Within DFT-PBEsol, Ca3AlGa2Si2NbO14 in C2, No. 5 (uniaxially strained by +0.5% along [100]) is found to have a lowest optical phonon at the zone centre (negative if imaginary) of 54.18 cm⁻¹, a mean electronic relative permittivity of 3.564 and a long-wavelength refractive index (mean over directions) of 1.888.

HgCdSTe in P3m1, No. 156 was studied in DFT (r2SCAN), where its lowest optical phonon at the zone centre (negative if imaginary) equals 24.38 cm⁻¹.

Within DFT-PBEsol, GaAl3P3Sb in Pmm2, No. 25 is found to have a lowest optical phonon at the zone centre (negative if imaginary) of 63.14 cm⁻¹.

AgCuCdSnSeS3 in P1, No. 1 was studied in DFT-PBEsol, where its lowest optical phonon at the zone centre (negative if imaginary) equals 44.22 cm⁻¹.

Within PET-OMat-S (machine-learned potential), B2Ga2Al3P7 in R3m, No. 160 is found to have a lowest optical phonon at the zone centre (negative if imaginary) of 51.60 cm⁻¹.

Within DFT-PBEsol, Ca2PF in Pmmn, No. 59 (biaxial ε_∥ = +2%, (001) plane) is found to have a lowest optical phonon at the zone centre (negative if imaginary) of 89.86 cm⁻¹.

Li2Al in C2/m, No. 12 was studied in DFT (r2SCAN), where its lowest optical phonon at the zone centre (negative if imaginary) equals 145.8 cm⁻¹.

Within hybrid DFT (HSE06), Ag5Sn in P-62m, No. 189 (biaxial ε_∥ = +1%, (0001) plane) is found to have a lowest optical phonon at the zone centre (negative if imaginary) of 64.93 cm⁻¹.

Within hybrid DFT (HSE06), SrBeSbH in P3m1, No. 156 (under uniaxial strain of +3% in the [0001] direction, other dimensions fixed) is found to have a lowest optical phonon at the zone centre (negative if imaginary) of 113.7 cm⁻¹.

Ti3SeO5 in P31m, No. 157 was studied in GFN1-xTB (tight binding) (remark: doubtful: it relaxed to a cell whose proportions differ from the given one's by over 8%), where its lowest optical phonon at the zone centre (negative if imaginary) equals -125.2 cm⁻¹.

Within PET-OMat-S (machine-learned potential), Ca4Au2AsP in P2/m, No. 10 is found to have a lowest optical phonon at the zone centre (negative if imaginary) of 30.91 cm⁻¹.

Within BEEF-vdW, 3R-NbSe2 (biaxial ε_∥ = +1%, (0001) plane) is found to have a lowest optical phonon at the zone centre (negative if imaginary) of 121.5 cm⁻¹.

MgScCu4 in F-43m, No. 216 (uniaxially strained by -1% along [111]) was studied in DFT (r2SCAN), where its lowest optical phonon at the zone centre (negative if imaginary) equals 119.2 cm⁻¹.

As measured, unstrained BaO2 (I4/mmm) has a refractive index of 1.85 (at 589 nm, greatest principal value). tetragonal BaO2 (uniaxially strained by +1.5% along [001]) was studied in DFT (LDA), where its lowest optical phonon at the zone centre (negative if imaginary) equals 174.3 cm⁻¹, its mean electronic relative permittivity equals 3.679, its long-wavelength refractive index (mean over directions) equals 1.918 and its birefringence (extraordinary less ordinary index) equals 0.053.

Within PET-MAD-S 1.6 (machine-learned potential), Nb2V2CN3 in Pm, No. 6 is found to have a lowest optical phonon at the zone centre (negative if imaginary) of 138.4 cm⁻¹.

Th2NAsO in P3m1, No. 156 (biaxial ε_∥ = +0.5%, (0001) plane) was studied in r2SCAN+D3(BJ)-ATM, where its lowest optical phonon at the zone centre (negative if imaginary) equals 91.63 cm⁻¹, its mean electronic relative permittivity equals 8.603 and its long-wavelength refractive index (mean over directions) equals 2.933.